Calculated properties

Task: estimate the r2SCAN result for SrPdIrO6 in P-31c (at 600 K).
Answer: frequency below which heat is carried (50%) 65 cm-1 and frequency below which heat is carried (90%) 165 cm-1

Q: What does r²SCAN+rVV10 give for Ga2 Mn1 S1 Te3 in P1, #1 (calculated at 600 K)?
A: The frequency below which heat is carried (50%) is 31 cm-1 and the frequency below which heat is carried (90%) is 62 cm-1.